Calculated properties

4H-SiC (P63mc), N on C's site next to a vacancy of Si, 4H polytype, charge -2, spin 1/2, on the hexagonal site of C and the quasi-cubic site of Si, about C1 symmetry, nucleus: C with 4 Si at 1.87 to 1.90 Å, 2.91 Å from the atom with the most spin / PBEsol on HSE06 geometries / ¹³C Fermi contact term a: 12.8 MHz / anisotropic ¹³C HFC A$_{aniso}$ (A∥ = A$_{iso}$ + 2A_aniso): 4.05 MHz / atomic spin population (Voronoi partitioning): 0.038 electrons
cubic diamond (C), substitutional Cu, charge +1, spin 1, about C3v symmetry, nucleus: C with 3 C at 1.49 to 1.52 Å and 1 Cu at 1.79 Å, 1.79 Å from the atom with the most spin, mean of 3 alike / PBEsol on HSE06 geometries / ¹³C Fermi contact term a: 15.4 MHz / anisotropic ¹³C HFC A$_{aniso}$ (A∥ = A$_{iso}$ + 2A_aniso): 18.5 MHz / atomic spin population (Voronoi partitioning): 0.298 electrons